First-principles data

- In2PAs (R3m), (11-20) surface, 8.6 Å film: GGA-PBE valence band maximum below the vacuum level 5.07 eV
- BiAlO₃ (I4/mcm): SevenNet-0 (machine-learned potential) average volume per atom 11.0 Å^3/atom
- Zr₂NiPdSn₂ (P-4m2): GGA-PBE computed band gap 0.20 eV
- tungsten disulfide (P6₃/mmc), two-dimensional structure, 3-layer slab: rev-vdW-DF2 average electron effective mass 0.59 m0